Al(C2H5)Cl on Al-terminated RuAl(100) by rev-vdW-DF2 => net Bader charge on the adsorbate 0.28 e, work function change on adsorption (one adsorbate per 1.07 nm²) 0.24 eV, highest harmonic wavenumber of the adsorbate 2983 cm-1
a-InGaZnO4 at a low density of 5.53 g/cm³, O atom (neighbours Ga at 1.84 Å (which has 4 O), Zn at 1.98 Å (4 O), In at 2.17 Å (5 O), Ga at 2.27 Å (5 O)), melt-quench model no. 1, without defects, 1 eV smearing, energy calibration from the experimental ZnO peak position by LAK with a full core hole on r2SCAN geometries (remark: not checked against measurements; a learned potential made the glass) => peak cross-section of the O K-edge absorption (1st of 3 peaks) 1.13 Mb, peak cross-section of the O K-edge absorption (2nd of 3 peaks) 0.57 Mb, peak cross-section of the O K-edge absorption (3rd of 3 peaks) 0.63 Mb
single Mn atom on a freestanding hexagonal-phase SiO2 bilayer, pristine by HSE06+rVV10 on r2SCAN+rVV10 geometries (remark: not checked against measurements) => barrier to pass through the sheet from where it lands 1.20 eV
D022 Al3Hf, Al3Ti-type structure by GGA-PBEsol (remark: not checked against measurements) => Fermi surface area summed over both spins 20.1 Å⁻², mean Fermi velocity 7.25 ×10⁵ m/s, density of states at the Fermi level 0.310 states/(eV atom)
alpha-MoSi2 in I4/mmm, #139, Sb_Si center by RPBE (remark: not checked against measurements) => lowest principal value of the elastic dipole (positive if it expands the crystal) 11.3 eV, middle principal value of the elastic dipole (positive if it expands the crystal) 12.8 eV, highest principal value of the elastic dipole (positive if it expands the crystal) 12.8 eV
W adatom on a freestanding h-BN monolayer by r2SCAN+rVV10 (remark: the conduction band edge is a weakly bound state; such values missed their lab check) => transition level below conduction band (+1/0) 4.01 eV, transition level below conduction band (0/-1) 0.67 eV
reaction Rh(acac)(cod)(g) + 53/4 O2(g) → Rh(s) + 13 CO2(g) + 7 H2(g) + 5/2 H2O(g), acac: acetylacetonate, cod: 1,5-cyclooctadiene by rev-vdW-DF2 (remark: this method missed its lab check, putting depositions too far uphill) => electronic reaction energy -52.03 eV, reaction free energy with each gas at 1 bar (200 °C) -57.91 eV, reaction free energy with each gas at 1 bar (300 °C) -58.92 eV, reaction free energy with each gas at 1 bar (400 °C) -59.96 eV
the gas-phase dissociation Si(iBu)Cl3⁺ → Si(iBu)Cl2⁺ + Cl by ωB97M-V//ωB97X-D3(BJ) (remark: not checked against measurements) => dissociation energy at 0 K 1.73 eV
reaction of adsorbed Al(C2H5)3Cl with adsorbed Cu to form adsorbed Al(C2H5)2Cl and adsorbed Cu(C2H5) on the Al-terminated (001) surface of θ-phase CuAl2 by r2SCAN+rVV10//rev-vdW-DF2 (remark: this method puts whole depositions too far uphill; the surface itself rearranges) => reaction energy (each species adsorbed separately) -0.34 eV
bare (110) face of NiAl, surface Ni atom (bonded to 6 Al and 3 Ni, and to S of the adsorbate; 0.1 Å below the adsorbate-free surface's top heavy atom) beside intact adsorbed SO2, adsorbate coverage of 1.08 per nm² by r2SCAN ΔSCF on r2SCAN+rVV10 geometries (remark: its lab check passed, but had no case like this) => core-level Ni 2p3/2 binding energy (from the Fermi level, calibrated to one measured line) 853.02 eV, core-level Ni 2p3/2 binding-energy shift (relative to the substrate's own line) 0.15 eV, initial-state part of the Ni 2p3/2 shift (relative to the substrate's own line) 0.12 eV, final-state (screening) part of the Ni 2p3/2 shift (relative to the substrate's own line) 0.03 eV
Hf-site W near the a-HfO2/a-InGa3Zn2O8 interface, distance to interface 2 = 0.6 Å, in a-HfO2, O coordination number 6 by HSE (remark: one site in one model; this method missed its lab check) => isotropic W-183 hyperfine coupling of the atom with the most spin (charge state 0) -111.1 MHz
4H-SiC in P63mc, C on Si's site next to O on C's site, 4H polytype, charge +2, on the Si site with 4 C at 1.88 to 1.89 Å and the C site with 4 Si at 1.88 to 1.90 Å, atom: C with 3 C at 1.52 to 1.53 Å, part of the defect by HSE06 ΔSCF on r2SCAN geometries (remark: such values missed their lab check) => core-level C 1s binding-energy shift (relative to the mean over C's sites in the perfect crystal) 4.32 eV
decomposition of SiH4* into SiH3* and H* over Si-terminated C54 TiSi2(111) with N(CH3)2 preadsorbed at 3.7 × 10¹⁴ cm⁻², slab cell with a surface area of 1.36 nm² by r2SCAN+rVV10//rev-vdW-DF2 (remark: not checked against measurements; an adsorbed state may be short-lived; it may split as it lands) => reaction energy (each species adsorbed separately) -0.39 eV
α-cristobalite SiO2(101) surface with 4.9 single silanol groups per nm², C atom (in a molecule with no bond to the surface; bonded to 3 H and C) of intact adsorbed BuSH, adsorbate coverage of 0.61 per nm² by HSE06 ΔSCF on r2SCAN+rVV10 geometries (remark: its lab check passed, but had no case like this) => core-level C 1s binding energy (from the vacuum level of the adsorbate-free surface, calibrated to one measured line) 289.94 eV
Ge-H cleavage in Ge(GeH3)F2-H by F⁻ (Ge cluster model, aqueous), associative attack at 1 molar etchant, with 3 more water molecules included explicitly by PBE0-D3(BJ)/SMD//B3LYP-D4 (remark: this method missed its lab check; no saddle was found, so a constrained structure stands in for it; in ωB97M-V/SMD it lies below a neighboring minimum, so is no barrier from that side) => Gibbs energy of the first transition state relative to the separated reactants (Ge-F forms, 25 °C) 34.7 kJ/mol
CH3C(CH2)NCHC* → CH3C(CH)NCHC* + H* on the Si-terminated CoSi2(111) surface by RPBE//rev-vdW-DF2 (remark: not checked against measurements) => reaction energy (each species adsorbed separately) -0.44 eV